{"compound": "SrHg2", "space_group": "Imma", "system": "r2SCAN structure, axes a < b < c", "method": "r2SCAN + Boltzmann transport with a constant mean free path", "remark": "this method missed its lab check", "Hall carrier density at 295 K from the absolute value of the average Hall coefficient [×10²² cm⁻³]": 2.37, "Hall mobility at 295 K normalized to a 1 nm mean free path [cm²/Vs]": 1.43}
{"compound": "BiRe2O6", "space_group": "C2/c, monoclinic", "system": "r²SCAN geometry, b < c < a setting", "method": "r2SCAN+SOC + Boltzmann transport with a constant mean free path", "remark": "the same calculation in r2SCAN missed its lab check; so anisotropic that a polycrystal's value can lie far from the mean", "Hall carrier density at 295 K from the absolute value of the average Hall coefficient [×10²² cm⁻³]": 1.68, "Hall mobility at 295 K normalized to a 1 nm mean free path [cm²/Vs]": 1.14}
{"compound": "NiGe2", "space_group": "Cmce, orthorhombic", "system": "r2SCAN-optimized geometry, lattice parameters a > b > c", "method": "r2SCAN+SOC + Boltzmann transport with a constant mean free path", "remark": "the same calculation in r2SCAN missed its lab check", "Hall carrier density at 295 K from the absolute value of the average Hall coefficient [×10²² cm⁻³]": 13.3, "Hall mobility at 295 K normalized to a 1 nm mean free path [cm²/Vs]": 0.374}
{"compound": "C15 Al2Y", "system": "at the r2SCAN equilibrium geometry", "method": "PBEsol + Boltzmann transport with a constant mean free path", "remark": "the same calculation in r2SCAN missed its lab check", "Hall carrier density at 295 K from the absolute value of the average Hall coefficient [×10²² cm⁻³]": 2.89, "Hall mobility at 295 K normalized to a 1 nm mean free path [cm²/Vs]": 1.27}
{"compound": "ZrMoP", "space_group": "P-62m, hexagonal", "system": "at the r2SCAN equilibrium geometry", "method": "PBEsol + Boltzmann transport with a constant mean free path", "remark": "the same calculation in r2SCAN missed its lab check; the mean Hall coefficient's sign depends on the scattering that is assumed; so anisotropic that a polycrystal's value can lie far from the mean", "Hall carrier density at 295 K from the absolute value of the average Hall coefficient [×10²² cm⁻³]": 1.61, "Hall mobility at 295 K normalized to a 1 nm mean free path [cm²/Vs]": 1.37}
{"compound": "HfI3", "space_group": "P63/mcm", "system": "r2SCAN structure", "method": "PBEsol + Boltzmann transport with a constant mean free path", "remark": "the same calculation in r2SCAN missed its lab check; without dispersion, so weakly bound layers or chains may lie too far apart; so anisotropic that a polycrystal's value can lie far from the mean", "Hall carrier density at 295 K from the absolute value of the average Hall coefficient [×10²² cm⁻³]": 0.183, "Hall mobility at 295 K normalized to a 1 nm mean free path [cm²/Vs]": 6.40}
{"compound": "LaAuBi2", "space_group": "P4/nmm, tetragonal", "system": "at the r2SCAN equilibrium geometry", "method": "LAK + Boltzmann transport with a constant mean free path", "remark": "the same calculation in r2SCAN missed its lab check; without dispersion, so weakly bound layers or chains may lie too far apart; may not be converged; so anisotropic that a polycrystal's value can lie far from the mean", "Hall carrier density at 295 K from the absolute value of the average Hall coefficient [×10²² cm⁻³]": 5.65, "Hall mobility at 295 K normalized to a 1 nm mean free path [cm²/Vs]": 0.504}
{"compound": "LuRu3B2", "space_group": "P6/mmm", "system": "r2SCAN structure", "method": "r2SCAN+SOC + Boltzmann transport with a constant mean free path", "remark": "the same calculation in r2SCAN missed its lab check", "Hall carrier density at 295 K from the absolute value of the average Hall coefficient [×10²² cm⁻³]": 13.2, "Hall mobility at 295 K normalized to a 1 nm mean free path [cm²/Vs]": 0.409}
{"compound": "Sc2Ru12P7", "space_group": "P-6", "system": "r2SCAN structure", "method": "HSE06 + Boltzmann transport with a constant mean free path", "remark": "the same calculation in r2SCAN missed its lab check; so anisotropic that a polycrystal's value can lie far from the mean", "Hall carrier density at 295 K from the absolute value of the average Hall coefficient [×10²² cm⁻³]": 0.801, "Hall mobility at 295 K normalized to a 1 nm mean free path [cm²/Vs]": 2.54}
{"compound": "LuNiAl4", "space_group": "Cmcm, orthorhombic", "system": "structure optimized with r2SCAN, axes chosen so that b > c > a", "method": "LAK + Boltzmann transport with a constant mean free path", "remark": "the same calculation in r2SCAN missed its lab check; so anisotropic that a polycrystal's value can lie far from the mean", "Hall carrier density at 295 K from the absolute value of the average Hall coefficient [×10²² cm⁻³]": 4.00, "Hall mobility at 295 K normalized to a 1 nm mean free path [cm²/Vs]": 0.960}
{"compound": "Cu2GeS3", "space_group": "Imm2, orthorhombic", "system": "structure optimized with r2SCAN, axes chosen so that b > c > a", "method": "r2SCAN + Boltzmann transport with a constant mean free path", "remark": "this method missed its lab check; its Fermi surface is small, so slight doping could change this greatly; it has a gap, or nearly one, in some functional, so may be no metal; so anisotropic that a polycrystal's value can lie far from the mean", "Hall carrier density at 295 K from the absolute value of the average Hall coefficient [×10²² cm⁻³]": 0.00952, "Hall mobility at 295 K normalized to a 1 nm mean free path [cm²/Vs]": 10.1}
{"compound": "Ti2Ag", "space_group": "I4/mmm, tetragonal", "system": "at the r2SCAN equilibrium geometry", "method": "PBEsol + Boltzmann transport with a constant mean free path", "remark": "the same calculation in r2SCAN missed its lab check", "Hall carrier density at 295 K from the absolute value of the average Hall coefficient [×10²² cm⁻³]": 6.05, "Hall mobility at 295 K normalized to a 1 nm mean free path [cm²/Vs]": 0.745}
{"compound": "ZrIrSn", "space_group": "P-62c, hexagonal", "system": "at the r2SCAN equilibrium geometry", "method": "LAK + Boltzmann transport with a constant mean free path", "remark": "the same calculation in r2SCAN missed its lab check; so anisotropic that a polycrystal's value can lie far from the mean", "Hall carrier density at 295 K from the absolute value of the average Hall coefficient [×10²² cm⁻³]": 0.443, "Hall mobility at 295 K normalized to a 1 nm mean free path [cm²/Vs]": 3.60}
{"compound": "Y3Os8B6", "space_group": "Fmmm, orthorhombic", "system": "crystal structure from r²SCAN, cell edges a, b, c in order of increasing length", "method": "r2SCAN + Boltzmann transport with a constant mean free path", "remark": "this method missed its lab check", "Hall carrier density at 295 K from the absolute value of the average Hall coefficient [×10²² cm⁻³]": 2.61, "Hall mobility at 295 K normalized to a 1 nm mean free path [cm²/Vs]": 1.52}
{"compound": "Mg3In", "space_group": "P63/mmc, hexagonal", "system": "at the r2SCAN equilibrium geometry", "method": "r2SCAN+SOC + Boltzmann transport with a constant mean free path", "remark": "the same calculation in r2SCAN missed its lab check; the mean Hall coefficient's sign depends on the scattering that is assumed", "Hall carrier density at 295 K from the absolute value of the average Hall coefficient [×10²² cm⁻³]": 3.92, "Hall mobility at 295 K normalized to a 1 nm mean free path [cm²/Vs]": 1.49}
{"compound": "SnTa3S6", "space_group": "P63/mcm, hexagonal", "system": "at the r2SCAN equilibrium geometry", "method": "r2SCAN+SOC + Boltzmann transport with a constant mean free path", "remark": "the same calculation in r2SCAN missed its lab check; so anisotropic that a polycrystal's value can lie far from the mean; numerically unsure, as it hardly conducts in one direction", "Hall carrier density at 295 K from the absolute value of the average Hall coefficient [×10²² cm⁻³]": 0.461}
{"compound": "Ta2Te3", "space_group": "C2/m, monoclinic", "system": "r²SCAN geometry, b < c < a setting", "method": "r2SCAN + Boltzmann transport with a constant mean free path", "remark": "this method missed its lab check; without dispersion, so weakly bound layers or chains may lie too far apart; so anisotropic that a polycrystal's value can lie far from the mean", "Hall carrier density at 295 K from the absolute value of the average Hall coefficient [×10²² cm⁻³]": 0.521, "Hall mobility at 295 K normalized to a 1 nm mean free path [cm²/Vs]": 2.09}
{"compound": "Heusler ScNi2Sn", "space_group": "Fm-3m, cubic", "system": "at the r2SCAN equilibrium geometry", "method": "r2SCAN+SOC + Boltzmann transport with a constant mean free path", "remark": "the same calculation in r2SCAN missed its lab check", "Hall carrier density at 295 K from the absolute value of the average Hall coefficient [×10²² cm⁻³]": 3.06, "Hall mobility at 295 K normalized to a 1 nm mean free path [cm²/Vs]": 1.56}
{"compound": "β′-TaRu", "system": "at the r2SCAN equilibrium geometry", "method": "LAK + Boltzmann transport with a constant mean free path", "remark": "the same calculation in r2SCAN missed its lab check; the lattice has imaginary phonons at 295 K in one or more functionals; the mean Hall coefficient's sign depends on the scattering that is assumed", "Hall carrier density at 295 K from the absolute value of the average Hall coefficient [×10²² cm⁻³]": 9.21, "Hall mobility at 295 K normalized to a 1 nm mean free path [cm²/Vs]": 1.06}
{"compound": "CrB-type ScSi", "system": "structure optimized with r2SCAN, axes chosen so that b > a > c", "method": "LAK + Boltzmann transport with a constant mean free path", "remark": "the same calculation in r2SCAN missed its lab check; so anisotropic that a polycrystal's value can lie far from the mean", "Hall carrier density at 295 K from the absolute value of the average Hall coefficient [×10²² cm⁻³]": 4.93, "Hall mobility at 295 K normalized to a 1 nm mean free path [cm²/Vs]": 0.851}
{"compound": "Nb3Ni2Si", "space_group": "Fd-3m", "system": "r2SCAN structure", "method": "r2SCAN+SOC + Boltzmann transport with a constant mean free path", "remark": "the same calculation in r2SCAN missed its lab check; may not be converged", "Hall carrier density at 295 K from the absolute value of the average Hall coefficient [×10²² cm⁻³]": 0.965, "Hall mobility at 295 K normalized to a 1 nm mean free path [cm²/Vs]": 2.22}
{"compound": "BaZn2Sn2", "space_group": "P4/nmm, tetragonal", "system": "at the r2SCAN equilibrium geometry", "method": "LAK + Boltzmann transport with a constant mean free path", "remark": "the same calculation in r2SCAN missed its lab check; may not be converged; so anisotropic that a polycrystal's value can lie far from the mean", "Hall carrier density at 295 K from the absolute value of the average Hall coefficient [×10²² cm⁻³]": 0.793, "Hall mobility at 295 K normalized to a 1 nm mean free path [cm²/Vs]": 3.19}
{"compound": "C14 Laves phase LuOs2", "system": "at the r2SCAN equilibrium geometry", "method": "HSE06 + Boltzmann transport with a constant mean free path", "remark": "the same calculation in r2SCAN missed its lab check; so anisotropic that a polycrystal's value can lie far from the mean", "Hall carrier density at 295 K from the absolute value of the average Hall coefficient [×10²² cm⁻³]": 21.3, "Hall mobility at 295 K normalized to a 1 nm mean free path [cm²/Vs]": 0.258}
{"compound": "LaNiIn4", "space_group": "Cmcm", "system": "r2SCAN structure, axes a < c < b", "method": "PBEsol + Boltzmann transport with a constant mean free path", "remark": "the same calculation in r2SCAN missed its lab check", "Hall carrier density at 295 K from the absolute value of the average Hall coefficient [×10²² cm⁻³]": 2.70, "Hall mobility at 295 K normalized to a 1 nm mean free path [cm²/Vs]": 1.20}
{"compound": "ThCr2Si2-type SrCo2Si2", "space_group": "I4/mmm, tetragonal", "system": "at the r2SCAN equilibrium geometry", "method": "LAK + Boltzmann transport with a constant mean free path", "remark": "the same calculation in r2SCAN missed its lab check; the mean Hall coefficient's sign depends on the scattering that is assumed", "Hall carrier density at 295 K from the absolute value of the average Hall coefficient [×10²² cm⁻³]": 7.48, "Hall mobility at 295 K normalized to a 1 nm mean free path [cm²/Vs]": 0.389}
{"compound": "Cu7Cd4As", "space_group": "Pnnm, orthorhombic", "system": "structure optimized with r2SCAN, axes chosen so that b > a > c", "method": "PBEsol + Boltzmann transport with a constant mean free path", "remark": "the same calculation in r2SCAN missed its lab check", "Hall carrier density at 295 K from the absolute value of the average Hall coefficient [×10²² cm⁻³]": 5.15, "Hall mobility at 295 K normalized to a 1 nm mean free path [cm²/Vs]": 0.738}
{"compound": "Li2CuSn", "space_group": "F-43m, cubic", "system": "at the r2SCAN equilibrium geometry", "method": "r2SCAN + Boltzmann transport with a constant mean free path", "remark": "this method missed its lab check", "Hall carrier density at 295 K from the absolute value of the average Hall coefficient [×10²² cm⁻³]": 2.91, "Hall mobility at 295 K normalized to a 1 nm mean free path [cm²/Vs]": 1.93}
{"compound": "CaZn2", "space_group": "P63/mmc, hexagonal", "system": "at the r2SCAN equilibrium geometry", "method": "PBEsol + Boltzmann transport with a constant mean free path", "remark": "the same calculation in r2SCAN missed its lab check", "Hall carrier density at 295 K from the absolute value of the average Hall coefficient [×10²² cm⁻³]": 2.72, "Hall mobility at 295 K normalized to a 1 nm mean free path [cm²/Vs]": 1.59}
{"compound": "LaRh3", "space_group": "R-3m, rhombohedral", "system": "at the r2SCAN equilibrium geometry", "method": "LAK + Boltzmann transport with a constant mean free path", "remark": "the same calculation in r2SCAN missed its lab check", "Hall carrier density at 295 K from the absolute value of the average Hall coefficient [×10²² cm⁻³]": 11.8, "Hall mobility at 295 K normalized to a 1 nm mean free path [cm²/Vs]": 0.447}
{"compound": "RhGe4", "space_group": "P3121", "system": "r2SCAN structure", "method": "r2SCAN+SOC + Boltzmann transport with a constant mean free path", "remark": "the same calculation in r2SCAN missed its lab check; so anisotropic that a polycrystal's value can lie far from the mean", "Hall carrier density at 295 K from the absolute value of the average Hall coefficient [×10²² cm⁻³]": 0.517, "Hall mobility at 295 K normalized to a 1 nm mean free path [cm²/Vs]": 3.62}
{"compound": "CsCl-type ScAl", "system": "at the r2SCAN equilibrium geometry", "method": "LAK + Boltzmann transport with a constant mean free path", "remark": "the same calculation in r2SCAN missed its lab check", "Hall carrier density at 295 K from the absolute value of the average Hall coefficient [×10²² cm⁻³]": 10.5, "Hall mobility at 295 K normalized to a 1 nm mean free path [cm²/Vs]": 0.295}
{"compound": "Ta5N6", "space_group": "P63/mcm, hexagonal", "system": "at the r2SCAN equilibrium geometry", "method": "r2SCAN + Boltzmann transport with a constant mean free path", "remark": "this method missed its lab check", "Hall carrier density at 295 K from the absolute value of the average Hall coefficient [×10²² cm⁻³]": 1.55, "Hall mobility at 295 K normalized to a 1 nm mean free path [cm²/Vs]": 2.25}